Within BLYP, Pd5NiC2 (C2) (remark: doubtful: it includes the strain energy of another functional's geometry) is found to have an E_form of 0.21 eV/atom.